DFT results

Formula & Space group & Case & Functional & Remark & Result \\
\hline
Ba₃SiSe₅ & I4/mcm, #140 & - & DFT (PBEsol) & - & bulk modulus B0 38 GPa \\
Mg2NiO3 & Immm & - & r2SCAN+rVV10 & - & magnetization M 0.00 μ_B/atom \\
Ge3SiC4 & Pm & - & DFT (LDA) & - & ΔHf 0.78 eV/atom \\
Ni₂PtGe₄ & R3̄m, #166 & - & DFT (r2SCAN) & - & V/N 15.3 Å³/atom \\
NbWTiC₃ & P3m1, #156 & - & N12 & - & V/N 10.2 Å³/atom \\
Al₂GaIn₂N₅ & I4̄m2, #119 & - & DFT (PBEsol) & - & c13 139.9 GPa; c33 224.1 GPa; c44 113.8 GPa; ν (Hill average) 0.293; HV (empirical estimate) 12.28 GPa; vL (polycrystal) 7.028 km/s \\
ZnZr₅ & P4/mmm, #123 & - & DFT (LDA) & - & softest optical mode frequency at q = 0 (negative if unstable) 63.59 1/cm \\
Al₄AsSb₃ & P4̄m2, #115 & - & PET-MAD-S 1.6 (machine-learned potential) & - & softest optical mode frequency at q = 0 (negative if unstable) 61.56 1/cm; lattice thermal conductivity at 300 K, averaged over x, y and z 33.58 W/mK; lattice thermal conductivity perpendicular to the c axis at 300 K 36.07 W/mK; c-axis lattice thermal conductivity at 300 K 28.61 W/mK; average lattice thermal conductivity of the isotopically pure crystal at 300 K 34.36 W/mK \\
Bi₂Ca₃Ba₂O₂ & P4̄m2, #115 & - & DFT (LDA) & - & V/N 26.9 Å³/atom \\
CdSiN₂ & I4̄2d, #122 & pressure: 4 GPa & DFT (r2SCAN) & - & softest optical mode frequency at q = 0 (negative if unstable) 130.2 1/cm; lattice thermal conductivity at 300 K, averaged over x, y and z 27.92 W/mK; lattice thermal conductivity perpendicular to the c axis at 300 K 28.82 W/mK; c-axis lattice thermal conductivity at 300 K 26.12 W/mK; average lattice thermal conductivity of the isotopically pure crystal at 300 K 29.84 W/mK \\
Cd₅MgS₂Te₄ & P3m1, #156 & pressure: 6 GPa & hybrid DFT (HSE06) & - & lattice parameter a 4.302 Å; c-axis length 21.17 Å; density 5.681 g/cm^3; avg. NN distance rNN 2.582 Å; minimum first-shell coordination distance d_min of Cd 2.470 Å; maximum first-shell Cd–neighbour separation r_max 2.751 Å \\
Ca₃SeSi₂C & Cmmm, #65 & - & HISS & - & DOS near EF (about ±0.4 eV) 0.126 states/eV per atom; highest Gamma-point phonon wavenumber of the calculated cell 1081 1/cm \\
NaBa2SbO & P4/mmm & - & DFT (LDA) & - & V/N 26.7 Å³/atom \\
Ta₂AlLaO₈ & Imm2, #44 & - & CAM-B3LYP & - & calculated Eg^dir 7.856 eV \\
Ag₃Sc₂ & I4/mmm, #139 & pressure: 5 GPa & DFT (PBEsol) & without LO-TO splitting & highest Γ-point phonon frequency 251 1/cm \\
HgTl₂SiSe₄ & I4̄2m, #121 & - & PET-OMAD-S (machine-learned potential) & - & V/N 30.8 Å³/atom \\